First-principles data

With r2SCAN, we obtain for Mg diffusion along the coincidence interface of Cu(111) with N-terminated TiN(111) (matched at 4:3 surface cells, rotated by 30°, TiN strained by -2.4% and -2.4%) (remark: this method missed its lab check; an idealized interface) an energy of the segregated solute minus that at its most stable site in bulk Cu of -1.10 eV.
Calculations on Zn at the Σ19 (331)[1-10] symmetric-tilt GB of fcc Cu (segregant areal density 0.9 nm^-2) with r2SCAN (remark: this method missed its lab check) yield a ΔE_seg of the lowest-energy segregation site vs. the most stable bulk Cu site (negative = favourable) of -0.08 eV.
With r2SCAN, we obtain for Sn diffusion along the coincidence interface of Cu(111) with bcc Ta(110) (matched at 14:10 surface cells, rotated by 10.2°, Ta strained by 3.1% and -2.7%) (remark: this method missed its lab check; an idealized interface) an energy of the segregated solute minus that at its most stable site in bulk Cu of -0.49 eV.
With r2SCAN, we obtain for ruthenium diffusion along the CSL heterointerface of Cu(111) and Ta-terminated TaN(0001) in the WC structure (commensurate 4:3 interface supercell, rotated 30°, TaN strained -0.6%/-0.6%) (remark: this method missed its lab check; an idealized interface; may depend on the cell's width) an energy of the segregated solute minus that at its most stable site in bulk Cu of -1.05 eV.
With PBEsol, we obtain for B diffusion along the coincidence interface between Cu (111) and the (0001) face of β-Si3N4 (commensurate 9:1 interface supercell, rotated 0°, Si3N4 strained -0.3%/-0.3%) (remark: the same calculation in r2SCAN missed its lab check; an idealized interface) an energy of the segregated solute minus that at its most stable site in bulk Cu of -1.00 eV.
With r2SCAN, we obtain for Ag interface diffusion at the Cu(111) ∥ α-quartz SiO2(0001) CSL interface (O-terminated) (commensurate 4:1 interface supercell, rotated 0°, SiO2 strained 2.8%/2.8%) (remark: this method missed its lab check; an idealized interface) an energy of the segregated solute minus that at its most stable site in bulk Cu of -0.36 eV.
With RPBE, we obtain for Al diffusion along the coincidence interface of Cu(111) with Ta-terminated trigonal Ta2N(0001) (commensurate 13:9 interface supercell, rotated 13.9°, Ta2N strained -1.2%/-1.2%) (remark: the same calculation in r2SCAN missed its lab check; an idealized interface) an energy of the segregated solute minus that at its most stable site in bulk Cu of -0.25 eV.